{"formula": "Ru", "sg": "P63/mmc", "case": "randomly placed V atoms on Ru sites, 12.0 per 100 lattice sites", "xc": "GGA-PBEsol", "minimum interatomic distance r_min for V-V pairs [Å]": 2.66, "shortest V–Ru distance [Å]": 2.53, "minimum interatomic distance r_min for Ru-Ru pairs [Å]": 2.58}
{"formula": "gaseous AlH(OSiH3)", "case": "name: hydrido(siloxo)aluminium", "xc": "binary-encounter-Bethe (BEB) theory on G0W0 levels//ωB97X-D3(BJ)", "remark": "not checked against measurements", "total electron impact ionisation cross-section at 70 eV [Å²]": 9.48, "total electron impact ionisation cross-section at 100 eV [Å²]": 8.97, "total electron impact ionisation cross-section at 200 eV [Å²]": 6.85, "total electron impact ionisation cross-section at 500 eV [Å²]": 3.90, "total electron impact ionisation cross-section at 1000 eV [Å²]": 2.34}
{"formula": "aqueous SiF3-Ge(GeH3)3 + HF2⁻ reaction (Si–Ge cleavage, SiGe cluster model)", "case": "plus 3 explicit H2O, etchant conc. 1 M, proceeding associatively", "xc": "LC-ωPBE-D3(BJ)/SMD//B3LYP-D4", "remark": "this method missed its lab check; rough, as its top isn't a saddle; ωB97M-V's barriers for Ge and SiGe are far above those from measured etch rates", "Gibbs free energy of activation ΔG‡ at 25 °C for the greatest climb from the reactants or any previously reached minimum [kJ/mol]": 39.3, "log10 k (Eyring, per bond, k in s⁻¹, 25 °C, 1 M etchant)": 5.9}
{"formula": "the reaction C2H2* → 2 CH* on Si-terminated ZrSi2(021) (axes c < a < b)", "xc": "harmonic transition-state theory on optB88-vdW//rev-vdW-DF2", "remark": "the same calculation in rev-vdW-DF2 missed its lab check on barriers", "log10 of the rate constant of the forward reaction in s⁻¹ at 200 °C": 1.6, "log10 of the rate constant of the forward reaction in s⁻¹ at 300 °C": 3.7, "log10 of the rate constant of the forward reaction in s⁻¹ at 400 °C": 5.1, "log10 of the reverse reaction rate per site in s⁻¹ at unit coverages and 300 °C": -2.3, "log10 of the reactive sticking coefficient at 300 °C": 0.0}
{"formula": "W occupying the Cu site at the (211) twin boundary in θ-CuAl2", "case": "areal solute density 2.71 atoms/nm²", "xc": "r2SCAN + Landauer transport", "remark": "this method missed its lab check on pure metals' clean boundaries; may include another fault beside the boundary; may not be converged", "solute-induced increase in specific grain boundary resistance [fΩ m²]": 0.295, "area-normalized resistance [fΩ m²]": 1.21, "mean reflection coefficient for electrons [%]": 53.5, "area-normalised Landauer conductance, G/A [×10¹⁵ S/m²]": 0.4425}
{"formula": "orthorhombic TiSi2", "sg": "Cmcm", "case": "Ti-site vanadium, element-rich limits at μ_i = μ_i(pure element) or where a vacancy formation energy reaches zero, other compounds neglected", "xc": "RPBE on r2SCAN geometries", "remark": "not checked against measurements", "defect formation energy of dissolved V, Ti-rich chemical potentials, bulk V reference [eV]": 0.66, "defect formation energy of dissolved V, Si-rich chemical potentials, bulk V reference [eV]": -0.72}
{"formula": "H_i in the interfacial region of SiO2 on Si(111)", "case": "a-SiO2 at 2.0 Å from interface 1, q = +1 with 1 bonded O, q = -1 with 1 bonded Si, Fermi level at E_V(Si), against gas-phase H2 molecules", "xc": "r2SCAN meta-GGA", "remark": "one site in one model; its depth differs with its charge; not checked against measurements", "formation energy for a defect charge of -1 [eV]": 1.78}
{"formula": "INT3 of OH⁻ attack on the Si-N bond of the Si₃N₄ cluster model SiF3-N(SiH3)2 in aqueous solution", "case": "6 further explicit waters, etchant at 1 mol/L, associative path; at this point: adduct", "xc": "B3LYP-D4/C-PCM", "d(Si–N) for the bond to the leaving group [Å]": 2.078}
{"formula": "Mo_Al substitutional defect at the Al3Sc(111)/Ru(0001) coincidence-lattice interface", "case": "Γ = 1/0.87 atoms/nm², 3:13 interface supercell, twisted by 16.1°, Ru lattice strained 2.7% and 2.7%", "xc": "r2SCAN meta-GGA", "remark": "this method missed its lab check; an idealized interface, with no sites tried inside the Ru; the conductor would break within itself first", "effect of solute on work of separation, per solute atom, Rice-Wang (positive = cohesion-enhancing, negative = embrittling), Al3Sc-side fracture surface carrying the solute [eV]": 0.30, "solute-induced change in the work of separation per unit area, with the solute left on the Al3Sc fracture surface [J/m2]": 0.06}
{"formula": "alpha-GaN", "case": "Ta interstitial (Ta_i), total magnetic moment 0 μB for q = +5 and 1 μB for q = +4", "xc": "HISS", "remark": "the same atoms are lower as another defect; an unsure charge correction; such barriers missed their lab check, and real ones can be far lower", "Marcus barrier height for electron trapping at the defect with charge +5 [eV]": 1.63, "classical hole capture barrier at charge +4 from the configuration coordinate diagram [eV]": 0.02, "hole capture barrier from Marcus theory (initial charge state +4) [eV]": 0.01}
{"formula": "Si2N2O", "sg": "Cmc21", "case": "B on Si's site next to P on Si's site, charge -1, spin 1/2, about C1 symmetry, nucleus: N with 1 P at 1.73 Å and 2 Si at 1.73 to 1.74 Å, 1.73 Å from the atom with the most spin", "xc": "HSE06 hybrid DFT", "remark": "this charge is never the stable one", "smallest-magnitude principal value of the ¹⁴N hyperfine tensor [MHz]": 44.3, "intermediate-magnitude principal value of the ¹⁴N hyperfine tensor [MHz]": 44.5, "largest-magnitude principal value of the ¹⁴N hyperfine tensor [MHz]": 52.8, "core spin-polarisation contribution to the ¹⁴N Fermi contact term [MHz]": -1.66}
{"formula": "InP", "sg": "F-43m", "case": "periodically ordered alloy containing 1 Si_In per 8 In lattice sites, In7SiP8 (F-43m), uncharged cell, stretched in the [111] direction with all other strains free to relax", "xc": "r2SCAN meta-GGA", "ε_trans along [1-10] at ε_axial = +15% [%]": -2.8, "ε_trans along [1-10] at ε_axial = +15.6% [%]": -2.8, "ε_trans along [1-10] at ε_axial = +16.2% [%]": -2.8, "ε_trans along [1-10] at ε_axial = +17.5% [%]": -2.9, "ε_trans along [1-10] at ε_axial = +20% [%]": -2.8, "ε_trans along [1-10] at ε_axial = +22.5% [%]": -2.8}
{"formula": "Si0.5Ge0.5(100), with OH on each dimer's Si and H on its Ge, on alternate sides of the row", "case": "reaction O-H* + ZnEt2 → O-ZnEt* + C2H6 (first ligand exchange), 1.22 nm² cell", "xc": "ωB97M-V//r2SCAN+rVV10", "remark": "not checked against measurements; one random arrangement of the alloy", "adsorption energy before reaction (negative if bound) [eV]": -0.83, "energy of the separated products relative to the separated reactants [eV]": -1.41, "ΔE_rxn from the separated reactants to the adsorbed products, prior to desorption [eV]": -1.67, "energy of desorption of the gaseous product [eV]": 0.26}
{"formula": "Mg segregated to the coincidence interface between Cu(111) and W(110)", "case": "Γ = 1/1.11 atoms/nm², 10:8 interface supercell, twisted by 5.3°, W lattice strained -0.3% and -2.3%", "xc": "GGA-PBEsol", "remark": "the same calculation in r2SCAN missed its lab check; an idealized interface, with no sites tried inside the W; the conductor would break within itself first", "ΔW_sep per solute atom (Rice-Wang), solute on the Cu fracture surface, negative for embrittlement [eV]": -0.55}
{"formula": "indium zinc oxide (amorphous, 1 In per 2 Zn)", "case": "Zn atom (bonded to 4 O; 3.28 Å from the defect) at interstitial H (charge -1; as H on metal; nearest metals Zn at 1.6 Å, Zn at 1.7 Å, In at 2.8 Å, Zn at 2.8 Å and Zn at 3.3 Å)", "xc": "r2SCAN meta-GGA", "remark": "not checked against measurements; a learned potential made the glass; usually not the lowest form at this charge; without the cell's charged background, about 0.2 eV higher per unit of positive charge; with the core hole its sign may differ", "initial-state Zn 1s core-level shift (CLS) from the mean Zn binding energy in the defect-free film [eV]": 0.23, "initial-state Zn 1s core-level shift (CLS) from the same atom's binding energy in the pristine structure [eV]": -0.20}
{"formula": "Rh(C2H4)2Cp adsorbed on Rh(100)", "xc": "rev-vdW-DF2", "remark": "an adsorbate's ring lies on the surface, and has nearly left its metal; some starts fell apart, so it may be short-lived", "change in zero-point energy upon adsorption [eV]": -0.18, "adsorbate net charge from Bader charge analysis [e]": -0.30, "Δφ on adsorption at 1.82 nm² per adsorbate [eV]": -0.84, "highest harmonic vibrational frequency of the adsorbate [1/cm]": 3100}
{"formula": "non-crystalline In–Ga–Zn oxide with [In]:[Ga]:[Zn] = 3:1:2", "case": "Zn atom (bonded to 6 O; to 5 O without the defect; 3.75 Å from the defect) at interstitial H (charge -1; as a hydroxyl; nearest metals Ga at 2.3 Å, In at 2.6 Å, In at 2.8 Å, In at 2.8 Å and Ga at 3.0 Å)", "xc": "r2SCAN meta-GGA", "remark": "not checked against measurements; a learned potential made the glass; it may ionize in a larger cell; metals trap two of the electrons, and in HSE06 such forms are almost never as stable as charge +1; without the cell's charged background, about 0.2 eV higher per unit of positive charge; with the core hole its sign may differ", "initial-state Zn 1s core-level shift (CLS) from the mean Zn binding energy in the defect-free film [eV]": -0.14, "initial-state Zn 1s core-level shift (CLS) from the same atom's binding energy in the pristine structure [eV]": 0.02}
{"formula": "interstitial H near the interface of HfO2 on Ge(001)", "case": "2.3 Å into the Ge from interface 2, the lower (001) face of Ge against HfO2, bonded to 2 Ge at charge +1, bonded to 1 Ge at charge -1", "xc": "HSE06 hybrid DFT", "remark": "one site in one model; one charge is only metastable; its depth differs with its charge; this method missed its lab check", "trap energy E_T − E_V for the +1/-1 transition, referenced to the Ge valence band [eV]": -0.26, "depth of the (+1/-1) transition level below the Ge conduction band edge [eV]": 0.92, "(+1/-1) charge transition level above the a-HfO2 VBM [eV]": 1.56, "separation between the amorphous HfO2 conduction-band edge and the +1/-1 trap level, E_C − E_t [eV]": 3.99, "trap energy E_T − E_V for the 0/-1 transition, referenced to the Ge valence band [eV]": -0.93, "depth of the (0/-1) transition level below the Ge conduction band edge [eV]": 1.60}
{"formula": "alpha-Al2O3", "case": "missing O atom adjacent to O-site C (V_O–C_O), spin-polarized, total moment 1 μB at charge state -1 and 0 μB at charge state -2, not the lowest-energy structure but a metastable one at charge state -1", "xc": "r2SCAN meta-GGA", "remark": "such values missed their lab check", "Franck–Condon relaxation energy in charge state -1 after a vertical transition from charge state -2 [eV]": 1.28, "Huang–Rhys factor on the q = -1 potential energy surface, starting from the q = -2 structure": 20, "effective phonon energy ħΩ in charge state -1, along the -1/-2 configuration coordinate [meV]": 54, "Franck–Condon relaxation energy in charge state -2 after a vertical transition from charge state -1 [eV]": 1.35, "Huang–Rhys factor on the q = -2 potential energy surface, starting from the q = -1 structure": 20, "effective phonon energy ħΩ in charge state -2, along the -1/-2 configuration coordinate [meV]": 58}
{"formula": "cubic MgO", "sg": "Fm-3m", "case": "Fe interstitial migration, path: the lowest for long-range travel, charge +2", "xc": "r2SCAN meta-GGA", "remark": "a rival form or path lies close; the supercell may bias an open shell's anisotropy; not checked against measurements", "ΔP_min, lowest principal value of the transition-state elastic dipole tensor less the orientational average of the ground-state one (P > 0 for expansion) [eV]": -5.8, "intermediate principal component of the activation elastic dipole, saddle point minus orientation-averaged ground state (positive if it expands the crystal) [eV]": 4.2, "largest eigenvalue of ΔP_ij = P_ij(saddle) − ⟨P_ij(ground state)⟩ averaged over orientations (positive for lattice expansion) [eV]": 4.2}
{"formula": "H transfer to the surface (SiH3CH3* → SiH2CH3* + H*) on the Si-terminated (112) slab of tetragonal WSi2 with a preadsorbed W layer of 18.5 atoms nm⁻²", "case": "surface cell area 1.24 nm²", "xc": "optB88-vdW//rev-vdW-DF2", "remark": "the same calculation in rev-vdW-DF2 missed its lab check on clean surfaces' barriers; an adsorbed state may be short-lived; the barrier may be far too high, as the path may not begin at the reactant's lowest pose; the layer is metastable; the barrier may be far too high, as the top wasn't joined to the reactant; no saddle, as the path falls straight to the products", "ΔE from the separately adsorbed products to the top of the proposed path [eV]": 1.63}
{"formula": "wurtzite AlN", "sg": "P63mc", "case": "Hf on Al's site next to a vacancy of Al, charge 0, spin 1, about Cs symmetry, nucleus: Hf with 5 N at 1.95 to 2.60 Å, part of the defect, 4.3 Å from the atom with the most spin", "xc": "r2SCAN on HSE06 geometries", "N↑ − N↓ in the atom's Voronoi cell [electrons]": 0.006}
{"formula": "subsurface interstitial H under the Pd(111) surface", "case": "the most weakly bound atom of an adsorbed layer of 15.1 H atoms/nm² (9 per cell), with the others left on the surface, most stable site 2.15 to 4.3 Å deep", "xc": "rev-vdW-DF2", "maximum host-atom displacement induced by all H atoms in the cell [Å]": 0.13, "H-induced host strain energy (supercell total for all H atoms) [eV]": 0.13}
{"formula": "hydroxylated wurtzite ZnO(0001), with 5.6 bridging OH per nm²", "case": "N atom (bonded to 2 C and Si, and to Zn of the surface; one of 2 alike) of intact adsorbed SiMe2(NMe2)2, coverage 0.92 per nm²", "xc": "HSE06 ΔSCF on r2SCAN+rVV10 geometries", "remark": "its lab check passed, but had no case like this; the slab has an unscreened polarization field; the slab's own field lowers the top's lines by roughly 0.2 eV against the substrate's; a bond of the surface opens", "N 1s BE (vs. E_vac of the adsorbate-free surface, one-point calibration to experiment) [eV]": 402.33}